formula  symmetry  functional  remark  highest optical phonon frequency at Γ [1/cm]
wurtzite MgTe  P63mc  r²SCAN  without LO-TO splitting  266